DFT results

RPBE run on cubic antiperovskite La3AlN, (100) face finished: dissociative adsorption barrier of gas-phase H2 (RPBE) = 0.15 eV, E_TS for H2 dissociation in RPBE = 0.15 eV, DFT-RPBE energy of side-by-side H2 dissociation products = -0.81 eV
RPBE run on TiN (titanium nitride), (100) face finished: dissociative adsorption barrier of gas-phase H2 (RPBE) = 1.04 eV, E_TS for H2 dissociation in RPBE = 1.04 eV, DFT-RPBE energy of side-by-side H2 dissociation products = 0.97 eV
RPBE run on TaSiAs (space group P4/nmm), (001) surface (remark: on (001), nearest to As and Ta) finished: dissociative adsorption barrier of gas-phase H2 (RPBE) = 1.21 eV, E_TS for H2 dissociation in RPBE = 1.21 eV, DFT-RPBE energy of side-by-side H2 dissociation products = 0.53 eV